low-density amorphous InGaZnO$_4$ (5.53 g/cm³), In atom (with a share of the trapped electrons; neighbours O at 2.07 and 2.21 Å; nearest metal Ga at 2.78 Å; 3.59 Å from the defect) at interstitial H (charge -1; as a hydroxyl; nearest metals In at 2.6 Å, Ga at 2.6 Å, Ga at 3.1 Å, In at 3.3 Å and Ga at 3.4 Å) by DFT-r2SCAN (remark: not checked against measurements; a learned potential made the glass; metals trap two of the electrons, and in HSE06 such forms are almost never as stable as charge +1; without the cell's charged background, about 0.2 eV higher per unit of positive charge; with the core hole its sign may differ) → initial-state In 1s core-level binding energy shift relative to the In average in the defect-free film 0.50 eV, initial-state contribution to the In 1s binding energy shift, referenced to the same atom with no defect present 0.45 eV